1. ScZrP₂ (P4/mmm): PET-OMAD-S (machine-learned potential) volume per atom 17.9 Å3/atom
2. ordered In₀.₂₅Al₀.₆₂₅Ga₀.₁₂₅Te₀.₁₂₅Se₀.₃₇₅S₀.₅ (Cm): HSE06+D3 volume per atom 25.4 Å3/atom
3. V₂Ir₃Al (P4/mmm): r2SCAN meta-GGA volume per atom 13.6 Å3/atom
4. ordered Hf₀.₅Zr₂.₅Fe₄In (C2/m): r2SCAN meta-GGA volume per atom 15.3 Å3/atom